Calculated properties

| Formula | Symmetry | Theory | Remark | Calculated bandgap [eV] |
|---|---|---|---|---|
| Gd3GaO6 | Cmc21, no. 36 | HSE06 | - | 5.28 |
| Ag2GaBO4 | I-4, no. 82 | HSE06 | - | 2.08 |
| ScAlN2 | Pmc21, no. 26 | HSE06 | - | 4.23 |
| VMo2O6 | P42/mnm, no. 136 | HSE06 | - | 0.32 |
| La5PdSe4 | I4/mmm | r2SCAN+rVV10 | - | 0.00 |
| CsCu3TiSe4 | P21/m, no. 11 | DD-r2SCANH with spin-orbit coupling | - | 2.45 |
| CuAlTeS | Cc, no. 9 | DD-r2SCANH with spin-orbit coupling | - | 2.68 |
| RaBaDy4O8 | Pmc21, no. 26 | PBE0 | 4f levels left out | 5.55 |
| Mn2Te3O8 | C2/c, no. 15 | r2SCAN+U | - | 2.85 |
| Mg2Hg2TeSe3 | C2, no. 5 | HSEsol | - | 1.50 |
| Zn3BeSe4 | P-43m, no. 215 | G0W0 with spin-orbit coupling | - | 3.28 |
| ScInS3 | I41/amd, no. 141 | DD-r2SCANH with spin-orbit coupling | - | 2.80 |